Computed values

Compound & Space group & System & Theory & Calculated energy gap [eV] \\
\hline
CaLaN & P4/nmm, no. 129 & on the lattice of BaLaN & r²SCAN & 0.0 \\
CuAgAl2Te4 & Ama2 & - & MS2 & 0.0 \\
AlN$_4$ScY$_2$ & C2/m, no. 12 & +2% uniaxial strain along [010], other dimensions held & HSE & 1.3 \\
FeCo4Zn5 & P4/mmm & - & PBEsol+DMFT & 0.0 \\
Al$_5$Ni$_4$Ru & P4/mmm, no. 123 & -0.75% uniaxial strain along [001] & LDA & 0.0 \\
Hf3C2 & P-3m1 & - & OFR2 & 0.0 \\
lithium hexafluorotitanate & P4$_2$/mnm, no. 136 & at 6 GPa & GGA-PBEsol & 4.6 \\
Ag$_4$Au$_2$Sn$_3$ & P$\bar{1}$, no. 2 & - & OFR2 & 0.0 \\
CoOTe & P4/nmm, no. 129 & - & OFR2 & 0.0 \\
NbWAl2Rh2 & Imm2 & - & HSEsol & 0.0 \\
CoNb$_8$ & Fmmm, no. 69 & at 4 GPa & HSE & 0.0 \\
3R-copper aluminum dioxide & - & +2% uniaxial strain along [0001], other dimensions held & r2SCAN0 & 4.3 \\
W3S2Se2Te2 & P3m1 & at 0.5 GPa & LDA & 0.6 \\
beta-caesium lead triiodide & - & - & GGA-PBEsol & 1.3 \\
HgCd3Se2Te2 & R3m & -2% biaxial strain in the (10-10) plane & HSE & 0.6 \\
Sb$_3$Sn & R$\bar{3}$m, no. 166 & -1% uniaxial strain along [11-20] & GGA-PBEsol & 0.0 \\